DFT results

H-covered Si(110) with one adatom bound to each topmost Si, etch step (*Si)(*SiH)2Si(OCH3) + H2O(g) → (*Si)(*SiH)Si(OCH3)(OH) + *SiH2 (H2O breaking the Si-Si chain bond), 1.25 nm² surface cell
functional: transition-state theory on r2SCAN+rVV10
remark: this method missed its lab check on barriers
log10 of the reaction rate per free site in s⁻¹ from the gas phase at 1 Torr and 25 °C: -27.3
log10 of the reaction rate per free site in s⁻¹ from the gas phase at 1 Torr and 250 °C: -14.6
log10 of the reaction rate per free site in s⁻¹ from the gas phase at 1 Torr and 600 °C: -7.7
log₁₀ of the surface reaction rate constant k (s⁻¹) from the adsorbed state at 25 °C: -21.1
log₁₀ of the surface reaction rate constant k (s⁻¹) from the adsorbed state at 250 °C: -7.3